Computed values

Compound & Space group & Functional & Volume [Å³ per atom] \\
\hline
GaHf6Si & P-6m2, #187 & DFT (r2SCAN) & 19.5 \\